DFT results

When a C dangling bond (backed by three Si) with added F (charge 0; at the interface at the C face (000-1) of 4H-SiC; nearest its centre are C at 0.7 Å, F at 0.7 Å and Si at 2.2 Å) in a stack of SiO2 on the polar faces of 4H-SiC (model 3) is calculated with PBEsol on HSE06 geometries (remark: atoms' shifts narrowly missed their lab check; one small model of the interface), the defect-induced initial-state C 1s binding-energy shift averaged over 5 atoms 3.2 Å from the defect center is 0.03 eV, the O 1s ΔBE due to the defect (initial state, single atom, r = 3.2 Å from the defect centre) is -0.13 eV, the Si 2p ΔBE due to the defect (initial state, single atom, r = 3.2 Å from the defect centre) is -0.06 eV, the Si 2p ΔBE due to the defect (initial state, single atom, r = 3.3 Å from the defect centre) is -0.05 eV, the defect-induced initial-state C 1s binding-energy shift averaged over 2 atoms 3.6 Å from the defect center is 0.05 eV and the C 1s ΔBE due to the defect (initial state, single atom, r = 3.7 Å from the defect centre) is 0.07 eV.